DFT results

At the PBEsol+DMFT level, a neutral O vacancy defect (v_{O}) (site 2 of 3) in Mn₄SnO₈ (No. 12) (periodic cell with 26 atoms) (remark: not the ground state) shows a largest paramagnetic-state d-shell local moment at long times of 4.836 μ_B and an instantaneous d-shell moment (maximum over sites) of 4.852 μ_B.
According to PBEsol+DMFT, a neutral Cr vacancy defect (v_{Cr}) (4-fold site) in RbCrCl₃ (No. 2) (periodic cell with 30 atoms) (remark: not the ground state) has a largest paramagnetic-state d-shell local moment at long times of 3.946 μ_B and an instantaneous d-shell moment (maximum over sites) of 4.002 μ_B.
According to PBEsol+DMFT, a Ta-for-vanadium substitution (Ta_{V}) (site 2 of 3) in V₅Mn₆Ga (No. 12) (1 in every 10 substituted) has a largest paramagnetic-state d-shell local moment at long times of 0.684 μ_B and an instantaneous d-shell moment (maximum over sites) of 2.156 μ_B.
According to PBEsol+DMFT, a Zn-for-Co substitution (Zn_{Co}) (site 4 of 5) in RhCo₄ (No. 187) (with 12.5% zinc) has a largest paramagnetic-state d-shell local moment at long times of 0.907 μ_B and an instantaneous d-shell moment (maximum over sites) of 1.684 μ_B.
At the PBEsol+DMFT level, SrPdF₆ (No. 166) shows a largest paramagnetic-state d-shell local moment at long times of 0.078 μ_B and an instantaneous d-shell moment (maximum over sites) of 1.012 μ_B.
According to PBEsol+DMFT, NaYCoWO6 (P21) has a largest paramagnetic-state d-shell local moment at long times of 2.830 μ_B and an instantaneous d-shell moment (maximum over sites) of 2.866 μ_B.
According to PBEsol+DMFT, Ta₂Pd (No. 69) has a largest paramagnetic-state d-shell local moment at long times of 0.014 μ_B, an instantaneous d-shell moment (maximum over sites) of 0.794 μ_B and an effective mass enhancement of 1.005.
According to PBEsol+DMFT, a neutral Ti vacancy defect (v_{Ti}) (site 1 of 2) in Ti₄SnBiN₂ (No. 187) (periodic cell with 32 atoms) has a largest paramagnetic-state d-shell local moment at long times of 0.206 μ_B and an instantaneous d-shell moment (maximum over sites) of 1.580 μ_B.
According to PBEsol+DMFT, a neutral Se vacancy defect (v_{Se}) (site 2 of 3) in La₃MnGaSe₇ (No. 173) (periodic cell with 24 atoms) (remark: not the ground state) has a largest paramagnetic-state d-shell local moment at long times of 4.728 μ_B and an instantaneous d-shell moment (maximum over sites) of 4.757 μ_B.
At the PBEsol+DMFT level, the (10-10) surface of Ta2Fe3Ga (P63/mmc) (8.3 Å film) shows a largest paramagnetic-state d-shell local moment at long times of 2.094 μ_B and an instantaneous d-shell moment (maximum over sites) of 2.461 μ_B.
At the PBEsol+DMFT level, Mn2Pd9Ag (P4/mmm) shows a largest paramagnetic-state d-shell local moment at long times of 4.112 μ_B and an instantaneous d-shell moment (maximum over sites) of 4.189 μ_B.
At the PBEsol+DMFT level, a neutral V-on-Mo antisite (next to 6 S) in Mo3VS6Se2 (Cm) (24-atom cell) shows a largest paramagnetic-state d-shell local moment at long times of 0.383 μ_B and an instantaneous d-shell moment (maximum over sites) of 1.810 μ_B.
According to PBEsol+DMFT, NbCoP (Pnma) has a largest paramagnetic-state d-shell local moment at long times of 0.156 μ_B, an instantaneous d-shell moment (maximum over sites) of 1.721 μ_B and an effective mass enhancement of 1.261.
At the PBEsol+DMFT level, a Pd-for-Li substitution (Pd_{Li}) in CsLi₂BiBr₆ (No. 148) (1 in every 6 substituted) shows a largest paramagnetic-state d-shell local moment at long times of 0.762 μ_B and an instantaneous d-shell moment (maximum over sites) of 0.900 μ_B.
According to PBEsol+DMFT, a neutral O vacancy defect (v_{O}) (site 3 of 3) in Fe₂P₂O₇ (iron(II) pyrophosphate) (No. 12) (periodic cell with 33 atoms) has a largest paramagnetic-state d-shell local moment at long times of 3.869 μ_B and an instantaneous d-shell moment (maximum over sites) of 3.887 μ_B.
At the PBEsol+DMFT level, L21 MnFe₂Si shows a largest paramagnetic-state d-shell local moment at long times of 2.671 μ_B and an instantaneous d-shell moment (maximum over sites) of 3.014 μ_B.
According to PBEsol+DMFT, a neutral Pd-on-Al antisite defect (Pd_{Al}) in SrPd₂Al (No. 194) (periodic cell with 32 atoms) has a largest paramagnetic-state d-shell local moment at long times of 0.016 μ_B and an instantaneous d-shell moment (maximum over sites) of 0.563 μ_B.
According to PBEsol+DMFT, a Ti-for-Lu substitution (Ti_{Lu}) in LuFe₂ (No. 194) (with 25% titanium) has a largest paramagnetic-state d-shell local moment at long times of 0.949 μ_B and an instantaneous d-shell moment (maximum over sites) of 2.009 μ_B.
According to PBEsol+DMFT, a N-for-O substitution (N_{O}) (1-fold site) in AgCrO₃F (No. 12) (with 16.7% nitrogen) has a largest paramagnetic-state d-shell local moment at long times of 0.075 μ_B and an instantaneous d-shell moment (maximum over sites) of 1.692 μ_B.
At the PBEsol+DMFT level, Bi substituting for Pt (site 2 of 2) in VPt3Te8 (P-3m1) (1 in 9) shows a largest paramagnetic-state d-shell local moment at long times of 2.420 μ_B and an instantaneous d-shell moment (maximum over sites) of 2.772 μ_B.
According to PBEsol+DMFT, MoMn₂Al (No. 225) has a largest paramagnetic-state d-shell local moment at long times of 1.350 μ_B, an instantaneous d-shell moment (maximum over sites) of 2.440 μ_B and an effective mass enhancement of 2.588.
According to PBEsol+DMFT, Ta₂WVS₈ (No. 156) has a largest paramagnetic-state d-shell local moment at long times of 0.606 μ_B and an instantaneous d-shell moment (maximum over sites) of 1.852 μ_B.
At the PBEsol+DMFT level, CrRhNi₂ (No. 123) shows a largest paramagnetic-state d-shell local moment at long times of 1.959 μ_B and an instantaneous d-shell moment (maximum over sites) of 2.768 μ_B.
According to PBEsol+DMFT, La₂MnReIn₁₀ (No. 139) has a largest paramagnetic-state d-shell local moment at long times of 3.197 μ_B and an instantaneous d-shell moment (maximum over sites) of 3.386 μ_B.